With DFT (PBEsol), we obtain for O at a vacancy of Al near Al on Zr's site in Zr-Al compound ZrAl (space group Cmcm) (remark: not checked against measurements; may not be converged with the cell's size; may depend on the cell's size) a formation energy relative to that of interstitial O next to a vacancy of Zr of -0.79 eV.